Computed values

BaCaCd2O4 in P4/mmm; MACE-MPA-0 (machine-learned potential); ΔH_f -1.83 eV per atom
SbI3, sheet; DFT-PBEsol (remark: without LO-TO splitting); ω_max(Γ) 181 cm-1
Ag6AsPO8 in P23; DFT-PBE (remark: doubtful); DOS near E_F (about ±0.4 eV) 0.075 states/eV per atom
EuZrO2S in P4/mmm; DFT-PBEsol (remark: doubtful); DOS near E_F (about ±0.2 eV) 0.316 states/eV per atom; spin polarization around the Fermi energy 79.47 %
Ga2TeSe, two-dimensional (2D) nanosheet, +1% in-plane uniaxial strain perpendicular to the shortest lattice vector; HSE06@PBE (remark: doubtful); electron affinity χ 4.00 eV
HfTiO4 (hafnium titanate) in C2/m, uniaxial strain ε = +1.5% along [010]; DFT-PBE; cell volume per atom 13.0 Å^3/atom
TiTaNbN3 in Imm2; WC; DOS near E_F (about ±0.2 eV) 0.404 states/eV per atom
ScTaFe3Pt3 in P-4m2, +2% isotropic strain within the (001) plane; DFT-PBE; magnetic moment per atom 0.71 μB per atom